The initial uptake of (ethylcyclopentadienyl)(pyrrolyl)ruthenium with no inhibitor on amorphous Si₃N₄ with 4.3 NH₂/nm² and 4.3 NH/nm² vs amorphous SiO₂ with 4.1 OH/nm² (precursor pressure at the surface 10 Pa) was studied in transition-state theory on optB88-vdW//r2SCAN+rVV10 (no better than guessing on published processes) (remark: r2SCAN+rVV10 missed its lab check on sticking probabilities; first steps on ideal surfaces, not a film's selectivity; one patch of a glass that a learned potential made; the slab has a lower form; this approach missed its lab check on selectivity; uptake on SiO2 is rough), where its log10[uptake rate on Si₃N₄ / uptake rate on SiO₂] at 150 °C equals -14.6 and its log10[uptake rate on Si₃N₄ / uptake rate on SiO₂] at 350 °C equals -7.9.

A Ga atom (bonded to 4 O; to 5 O without the defect; 2.06 Å from the defect) at an O vacancy (charge +2; the missing O was bonded to 1 In, 1 Ga and 2 Zn; nearest metals Zn at 1.9 Å, Ga at 2.1 Å, Zn at 2.5 Å, In at 3.0 Å and Ga at 3.1 Å) in amorphous InGaZnO4 was studied in DFT-r2SCAN (remark: such values missed their lab check; a learned potential made the glass), where its C_Q(⁷¹Ga) equals 32.1 MHz and its EFG asymmetry parameter η equals 0.61.

sulfur at the coincidence-lattice interface of iridium (111) with the nitrogen-terminated (111) face of TiN (solute at the most compressed of the Ir sites, 1.02 nm² of interface per solute, matching 16:13 surface unit cells, rotated 13.9°, TiN at 0.8% and 0.8% strain) was studied in DFT-r2SCAN (remark: not checked against measurements; an idealized interface, with no sites tried inside the TiN), where its segregation energy ΔE_seg from a bulk Ir substitutional site (negative if bound) equals -1.20 eV.

Within PBE0-D3(BJ)/SMD//B3LYP-D4 with 12 explicit outer waters, the aqueous-phase conversion of [Ru(H₂O)₆]³⁺ to [Ru(C₃H₁₀N₂)(H₂O)₄]³⁺ by uptake of neutral C₃H₁₀N₂ and loss of 2 H₂O (ligand, in any protonation state: 1,3-diaminopropane) (remark: the same calculation in ωB97M-V/SMD missed its lab check; the method's mean absolute error on like measurements is 2.2 log units) is found to have a binding constant expressed as log10 K at 25 °C of 23.2.

Within r2SCAN+rVV10, bis(ethylcyclopentadienyl)ruthenium adsorbed on a full inhibitor layer of butanoic acid (bound by nPrCOOH + NH2* → C4H7O2* + NH3; 4.3 per nm²) on amorphous Si3N4 with 4.3 NH2 and 4.3 NH per nm² (1.16 nm² cell) (remark: not checked against measurements; one patch of a glass that a learned potential made; the slab has a lower form) is found to have an adsorption energy for molecular (undissociated) adsorption, negative if favorable of -0.84 eV.

Within DFT-r2SCAN, an O atom (bonded to 2 Ga and 1 Zn; 2.54 Å from the defect) at an O vacancy holding one H (charge -1; as H on metal; the missing O was bonded to 2 In and 2 Ga; nearest metals Ga at 1.8 Å, Ga at 2.2 Å, In at 2.3 Å, In at 2.3 Å and Ga at 3.4 Å) in amorphous In-Ga-Zn oxide (In:Ga:Zn = 4:1:1) (remark: not checked against measurements; a learned potential made the glass; the structure isn't a minimum in HSE06; it may ionize in a larger cell; metals trap two of the electrons, and in HSE06 such forms are almost never as stable as charge +1; without the cell's charged background, about 0.2 eV higher per unit of positive charge; with the core hole its sign may differ) is found to have an initial-state oxygen 1s core-electron binding energy minus its mean value in the film without defects of -0.22 eV and an initial-state O 1s core-level binding energy shift relative to the same atom in the defect-free structure of -0.02 eV.

The reaction Hacac → C5H7O2* + H* (by C-H scission, with the H going to the surface's N; Hacac = acetylacetone (enol)) on clean TiN(100) (lateral cell area: 1.16 nm²) was studied in RPBE//r2SCAN+rVV10 (remark: not checked against measurements), where its reaction energy to the adsorbed products, relative to the separated reactants equals 0.80 eV.

the gas-phase dissociative electron attachment e⁻ + SnMe3(NH2) → SnMe2(NH2)⁻ + CH3 was studied in r2SCAN-D4//ωB97X-D3(BJ) (remark: not checked against measurements), where its thermodynamic threshold (T = 0 K) equals 1.00 eV.